Computed values

[HSE06 on r²SCAN+rVV10 geometries] (Li, Zr)-codoped GaN in the rocksalt structure (8.33% and 16.7% of cation sites, respectively), fully relaxed Ga36Zr8Li4N48 supercell, one special quasi-random structure (remark: not checked against measurements): valence band top measured from that of the wurtzite phase, using anion alignment = -0.53 eV, conduction band minimum relative to that of the wurtzite phase, anion-aligned = -0.16 eV
[HSE06 on r²SCAN+rVV10 geometries] zinc blende AlN with Ga on 4.17% of the cation sites and La on 4.17% of the cation sites, stress-free, one quasi-random Al44Ga2La2N48 cell (remark: not checked against measurements): valence band top measured from that of the wurtzite phase, using anion alignment = 0.02 eV, conduction band minimum relative to that of the wurtzite phase, anion-aligned = -0.63 eV
[HSE06 on r²SCAN+rVV10 geometries] (Ca, Nb)-codoped GaN in the rocksalt structure (25% and 12.5% of cation sites, respectively), fully relaxed Ga30Ca12Nb6N48 supercell, one special quasi-random structure (remark: not checked against measurements): valence band top measured from that of the wurtzite phase, using anion alignment = -0.34 eV, conduction band minimum relative to that of the wurtzite phase, anion-aligned = 0.06 eV